Computed values

Task: estimate the DFT (r2SCAN) result for TlIn2N3O6 (C2).
Answer: average volume per atom 15.9 Å³/atom

Task: estimate the DFT (LDA) result for the (11-20) facet of InGa4N2As3 (R3m) (5.6 Å slab) (remark: doubtful: the cell's symmetry or starting geometry may have kept it from a lower structure).
Answer: electron affinity (EA) 4.55 eV

Task: estimate the hybrid DFT (HSE06) result for a substitutional oxygen impurity at the nitrogen site (site 3 of 3) in Ga4N3P (Pm) (site fraction 1/12) (remark: doubtful: it includes the strain energy of another functional's geometry).
Answer: energy of substitution -1.01 eV

Q: What does hybrid DFT (HSE06) give for Fe3As (Pm-3m) (remark: doubtful: it includes the strain energy of another functional's geometry)?
A: The formation energy per atom is -0.09 eV atom⁻¹.